{"compound": "Sc2TaNbO8", "space_group": "Cm", "method": "B3LYP", "theoretical band gap [eV]": 5.2}